DFT results

an unsupported 3-cation-layer HfO2 (100) slab cleaved from the antipolar Pbca phase (clean slab, indexed to a 10.0 × 5.2 × 5.0 Å bulk cell) was studied in r2SCAN+rVV10 (remark: not checked against measurements), where its parent bulk phase energy with the monoclinic (P21/c) bulk set to zero equals 24.0 meV per cation.
Within LDA on r2SCAN+rVV10 geometries, a free-standing (112) film of 8 cation layers cut from tetragonal (P42/nmc) ZrO2 (indexed on a 3.6 × 3.6 × 5.2 Å cell, with 1 HF taken up on each face per 37 Å² cell) (remark: not checked against measurements) is found to have a parent bulk phase energy with the monoclinic (P21/c) bulk set to zero of 54.7 meV per cation.
a vacuum-separated Hf0.5Zr0.5O2 (101) slab containing 5 cation planes and constructed from the tetragonal structure (space group P42/nmc) (3.6 x 3.6 x 5.2 Å reference cell for hkl, interleaved Hf and Zr planes, top and bottom surfaces each with 2 H2O adsorbed per 45 Å² cell) was studied in LDA on r2SCAN+rVV10 geometries (remark: not checked against measurements), where its parent bulk phase energy with the monoclinic (P21/c) bulk set to zero equals 84.7 meV per cation.